Calculated properties

We ran r²SCAN on FeBe3 (space group Pm-3m, cubic) and found that its spin-phonon shift at Γ is 4 cm⁻¹ and its lowest optical vibration at Γ in either order is 441 cm⁻¹.

When Vac_Ge[0] in MnGe2Se4 (space group Pnma, orthorhombic) is calculated with r²SCAN, the change of the net moment by a vacancy is 1.14 μB.

When a (100)-oriented CaPdAs surface (space group Pnma, orthorhombic) is calculated with r²SCAN, the work function is 2.23 eV.

We ran r²SCAN on Ag3Au3In (space group P63/m, hexagonal) and found that its energy of formation is -0.08 eV/atom.

When TaIrSi (space group Pnma, orthorhombic) is calculated with r²SCAN, the adsorption energy of H by r2SCAN is -0.74 eV.

We ran RPA, on RPBE's structures on a (001)-oriented TaNi5Zn2 surface (space group I4/mmm, tetragonal) (sites: 1) and found that its adsorption energy of CO in the RPA is -1.18 eV.

When LiBiP4O12 (space group C2/c, monoclinic) is calculated with r²SCAN, the depth of the self-trapped hole's level is 2.73 eV and the hole self-trapping energy is 1.021 eV.

We ran r²SCAN on a (01-12)-oriented CaLaNi2Si2 surface (space group P-3m1, trigonal) and found that its adsorption energy of whole NH3 in r2SCAN is -0.79 eV.

When Rb2PdF5 (space group P4/mmm, tetragonal) is calculated with r2SCAN+rVV10, the shear modulus is 14 GPa.

When a (101)-oriented Pt3Ge surface (space group I4/mcm, tetragonal) is calculated with r²SCAN, the adsorption energy of CO by r2SCAN is -1.874 eV.

When interstitial Co in SbAs3Te6 (space group P21/m) is calculated with the study of a defect (r2SCAN+rVV10, against HSE06's band edges), the defect's formation energy in mid-gap, under the growth that favours it is 1.50 eV and the interstitial's formation energy in mid-gap, from its element is 0.34 eV.

When a (11-20)-oriented surface of LiSbO3 (lithium antimonate) (space group R3c, rhombohedral) is calculated with r2SCAN+rVV10, the ionization energy is 7.59 eV.

When alpha-Al4SiC4 is calculated with r²SCAN, the density is 3.04 g/cm³, the energy above competing phases is 51 meV/atom and the cohesive energy is 5.69 eV/atom. In the lab, it shows a density of 3.03 g/cm³ (hexagonal).

When K24Ag7BiF48 (space group P-1, triclinic) is calculated with HSE06, the calculated band gap is 1.87 eV.

When a (0001)-oriented Li4Mg surface (space group R-3m, rhombohedral) is calculated with r²SCAN, the surface energy is 0.51 J/m2.

When NiOs (space group P4/mmm) is calculated with r²SCAN, the density is 16.78 g/cm³, the energy above competing phases is 240 meV/atom, the cohesive energy is 6.15 eV/atom and the states at Fermi level is 0.82 per eV per atom.

When La2InSi2 (space group P4/mbm, tetragonal) is calculated with r2SCAN+rVV10, the bulk modulus is 65 GPa.

We ran r2SCAN+rVV10 on β-calcium nitride and found that its density is 2.74 g/cm³, its energy above competing phases is 14 meV/atom and its cohesive energy is 4.23 eV/atom. In experiments on Ca3N2 (hexagonal), the density is 2.63 g/cm³ (290 K).

We ran an estimate of Ce³⁺'s light (r2SCAN+U ΔSCF and a learned potential's force constants) on Sr2GaTaO6 (strontium gallium tantalate) (space group I4/m, tetragonal) and found that its estimated Stokes shift of Ce³⁺ is 0.32 eV and its estimated width of each of Ce³⁺'s two emission bands at 300 K is 232 meV.

When the (100) surface of KMgAs (space group P4/nmm) (atoms: as cut) is calculated with r2SCAN+rVV10, the semilocal ionisation energy is 4.12 eV and the semilocal electron affinity is 2.30 eV.

When ScI3 (space group P63/mmc) is calculated with r2SCAN+rVV10, the density is 3.95 g/cm³, the energy above competing phases is 143 meV/atom and the cohesive energy is 3.44 eV/atom. Experiment gives ScI3 (R-3) a density of 4.7 g/cm³ and a cohesive energy of 3.23 eV per atom (heats of formation).

We ran r2SCAN+rVV10 on a (021)-oriented AgZn3GaSe5 surface (space group P1, triclinic) (remark: a learned potential puts a cut that couldn't be used 0.06 J/m² lower) and found that its semilocal electron affinity is 4.44 eV and its semilocal ionisation energy is 5.85 eV.

When RbK2TbV2O8 (space group P-3m1) is calculated with r²SCAN, the density is 3.91 g/cm³ and the energy above competing phases is -3 meV/atom.

We ran r²SCAN on nitratine (sodium nitrate) (space group R-3c, rhombohedral) and found that its bulk modulus is 32 GPa. In experiments on it, the bulk modulus is 26.2 GPa.

We ran HSE06, as a correction to r2SCAN+rVV10 on a (11-1)-oriented DyWO4 surface (space group P2/c, monoclinic) (remark: 4f levels left out) and found that its ionisation energy by HSE06 is 4.66 eV and its electron affinity by HSE06 at the most stable face is 3.18 eV.

We ran r²SCAN on Vac_N[0] in Hf2Zr2N3 (space group C2/m, monoclinic) (N-rich) and found that its defect formation energy is 3.84 eV.

We ran r2SCAN+U+rVV10 on spinel nickel germanate and found that its bulk modulus is 213 GPa. As measured, it has a bulk modulus of 203 GPa.

When Y5Ti3N8 (space group R-3m, rhombohedral) is calculated with r²SCAN, the shear modulus is 147 GPa and the Young's modulus is 355 GPa.

We ran r²SCAN on Sr2Ag2In (space group C2/c, monoclinic) and found that its bulk modulus is 40 GPa.

We ran r²SCAN on Li2MnN2 (space group P-3m1) and found that its volume is 8.2 Å³/atom.

When LiPrTiO4 (space group P4/nmm, tetragonal) is calculated with the study of doping limits (r2SCAN, against HSE06's band edges), the n-type doping limit below the conduction-band bottom is -0.85 eV and the p-type doping limit above the valence-band top is 1.05 eV.

We ran r²SCAN on AgGa5Se4S4 (space group P-4, tetragonal) and found that its shear modulus is 24 GPa and its Young's modulus is 62 GPa.